Simulation summary

With r2SCAN+SOC, we obtain for a neutral Rh vacancy defect (14-fold site) in rhombohedral Ti$_{3}$Rh$_{4}$Au in #166 (32-atom supercell, referenced to the pure elements) (remark: doubtful: it includes the strain energy of another functional's geometry) a ΔE$_{f}$ of 2.07 eV. With HSE06+D3(BJ), we obtain for a neutral S vacancy defect (site 1 of 7) in monoclinic Nb$_{2}$Mo$_{2}$S$_{7}$Se in #6 (24-atom supercell, referenced to the pure elements) (remark: doubtful: it includes the strain energy of another functional's geometry) a ΔE$_{f}$ of 3.59 eV. With OFR2, we obtain for neutral He in an interstitial position in monoclinic SrMg$_{7}$Al$_{5}$ in #8 (26-atom supercell, referenced to the pure elements) (remark: doubtful: it includes the strain energy of another functional's geometry) a ΔE$_{f}$ of 1.76 eV. Calculations on a neutral Cu vacancy defect in tetragonal PtPd$_{4}$Cu$_{4}$ in #139 (27-atom supercell, referenced to the pure elements) with SOGGA (remark: doubtful: it includes the strain energy of another functional's geometry) yield a ΔE$_{f}$ of 1.86 eV. Calculations on a neutral Ca-on-Cd antisite in CaPdCd in Pnma (24-atom cell, from the pure elements) with r2SCAN+D3(BJ) yield a ΔE$_{f}$ of 0.38 eV. With HSE06, we obtain for a neutral Pt antisite on the Te site in monoclinic PtSTe in #12 (36-atom supercell, referenced to the pure elements) (remark: doubtful: it includes the strain energy of another functional's geometry) a ΔE$_{f}$ of 1.27 eV. With PBEsol, we obtain for a neutral Sc vacancy defect (next to 1 Au, 3 S and 2 Se) in monoclinic Sc$_{4}$AuSeS$_{2}$ in #10 (32-atom supercell, referenced to the pure elements) a ΔE$_{f}$ of 1.83 eV. Calculations on a neutral V interstitial in Mo2V2Se7Te in Cm (24-atom cell, from the pure elements) with r2SCAN+rVV10 (remark: doubtful: it includes the strain energy of another functional's geometry) yield a ΔE$_{f}$ of 0.50 eV. Calculations on a neutral Sc vacancy defect (site 2 of 2) in rhombohedral Mg$_{3}$Sc$_{6}$O in #166 (40-atom supercell, referenced to the pure elements) with r²SCAN yield a ΔE$_{f}$ of 1.28 eV. With MS2, we obtain for a neutral S vacancy defect (site 5 of 5) in monoclinic Pb$_{5}$Sn$_{2}$S$_{5}$Se$_{2}$ in #8 (42-atom supercell, referenced to the pure elements) (remark: doubtful: it includes the strain energy of another functional's geometry) a ΔE$_{f}$ of 2.25 eV. Calculations on a neutral C vacancy (site 3 of 4) in Ta7NbC8 in P2/m (32-atom cell, from the pure elements) with PET-OMat-S (machine-learned potential) yield a ΔE$_{f}$ of 0.22 eV. Calculations on a neutral I vacancy defect in hexagonal Rb$_{3}$OI in #194 (30-atom supercell, referenced to the pure elements) with WC (remark: doubtful: it includes the strain energy of another functional's geometry) yield a ΔE$_{f}$ of 3.59 eV.